Simulation summary

r²SCAN+SOC run on Na6CdGe2 (sodium cadmium germanide) (space group C2/m), (010) facet, 7.8 Å thick film finished: surface energy = 0.49 J m⁻²
vdW-DF-cx run on Al5P2As3(100) surface (space group C2), 13.3 Å thick film (remark: doubtful: it includes the strain energy of another functional's geometry) finished: surface energy = 1.66 J m⁻²
r2SCAN run on PtAg intermetallic (space group R-3m), (10-11) facet, 7.2 Å thick film finished: surface energy = 1.46 J m⁻²
r²SCAN+SOC run on Ti2TaCu6 (space group P6/mmm), (11-20) surface, 10.9 Å film (remark: doubtful: it includes the strain energy of another functional's geometry) finished: surface energy = 2.45 J m⁻²
PBEsol run on Pb2SSe (space group I41/amd), (110) surface, 6.4 Å film finished: surface energy = 0.60 J m⁻²
r2SCAN run on TaZn3 intermetallic (space group P63/mmc), (0001) facet, 15.5 Å thick film finished: surface energy = 1.93 J m⁻²
HISS run on PbSn4S5 (space group I4), (100) surface, 9.1 Å film (remark: doubtful: it includes the strain energy of another functional's geometry) finished: surface energy = 0.03 J m⁻²
r2SCAN run on Sr3NiAg intermetallic (space group C2/m), (110) facet, 12.0 Å thick film finished: surface energy = 0.63 J m⁻²
BLYP+D3 run on Cd2STe(100) surface (space group Pmn21), 6.5 Å thick film (remark: doubtful: it includes the strain energy of another functional's geometry) finished: surface energy = 0.53 J m⁻²
PBEsol run on Tl2WBr6 (thallium tungsten bromide) (space group I4/m), (101) facet, 17.6 Å thick film finished: surface energy = 0.07 J m⁻²
WC run on YAlSi (yttrium aluminum silicide) (space group I41md), (110) facet, 7.2 Å thick film (remark: doubtful: it includes the strain energy of another functional's geometry) finished: surface energy = 1.26 J m⁻²
AM05 run on LaRhAsF(100) surface (space group P4/nmm), 12.0 Å thick film (remark: doubtful: it includes the strain energy of another functional's geometry) finished: surface energy = 1.03 J m⁻²
HISS run on YSi2 (yttrium silicide) (space group P6/mmm), (10-11) facet, 13.1 Å thick film (remark: doubtful: it includes the strain energy of another functional's geometry) finished: surface energy = 0.60 J m⁻²
PBEsol run on Ni2AgCu5 intermetallic (space group Pmm2), (110) facet, 4.2 Å thick film finished: surface energy = 1.65 J m⁻²
MS1 run on CaCuAs (calcium copper arsenide) (space group P-62m), (10-10) facet, 17.5 Å thick film (remark: doubtful: it includes the strain energy of another functional's geometry) finished: surface energy = 0.92 J m⁻²
PBEsol run on HfPdAu2 intermetallic (space group Pmmn), (001) facet, 20.0 Å thick film finished: surface energy = 1.56 J m⁻²